{"compound": "BiSiTe3", "space_group": "P-31m, No. 162", "system": "substitutional oxygen impurity at the tellurium site, in the growth that favours it most", "method": "r²SCAN+rVV10 with HSE06 band edges", "remark": "further charges may be stable", "defect formation energy at the valence band maximum (q = 0) [eV]": 2.33, "defect formation energy at the valence band maximum (q = -2) [eV]": 3.95}